DFT results

Co₉Ta₂Y in R3̄m / r2SCAN meta-GGA / average Bader charge of Y: 1.64 e / average Bader charge of Ta: 0.94 e / average Bader charge of Co: -0.39 e
C₁₃H₁₁N₃O₅ in P2₁ / r2SCAN+rVV10 shifted to the HSE06 gap / threshold energy for direct absorption of 1 per micrometer: 3.27 eV / calculated energy difference ΔE (absorption onset minus band gap): 0.01 eV / threshold energy for direct absorption of 10 per micrometer: 4.04 eV / α_dir(589 nm): 0.00 per μm / η_max of an ideal 0.5 μm thick solar cell (direct transitions only): 0.9 %
Pd7InSe2 in I4/mmm / r2SCAN meta-GGA / real part ε1 of the complex permittivity for 633 nm light: -7.2 / imaginary part of the dielectric function at 633 nm: 17
ScPaMoO6 in P-31c / r2SCAN meta-GGA / μ0M: 0.20 T / spin polarization at EF: 100 %
YScRuPd in F-43m / r2SCAN meta-GGA / plasma frequency ωp: 4.13 eV / Fermi velocity vF (rms): 5.82 ×10⁵ m/s / ρ·λ: 17.6 ×10⁻¹⁶ Ω m²
NiCu4Au3 in I4/mmm / r2SCAN meta-GGA / Ni 3d projected DOS at the Fermi level (states/eV per Ni atom): 0.68 / Cu 3d projected DOS at the Fermi level (states/eV per Cu atom): 0.11 / Au 5d projected DOS at the Fermi level (states/eV per Au atom): 0.059
PtAlO2 in R-3m / r2SCAN meta-GGA / hyperbolic spectral bandwidth Δ(ħω): 1.48 eV / average interband contribution to Im(ε) in the 800–2500 nm range: 7.4
Al₄Y₃Zn₂ in C2/m / r2SCAN meta-GGA / imaginary part of the interband dielectric function at 3 eV: 15 / imaginary part of the interband dielectric function at 5 eV: 7.5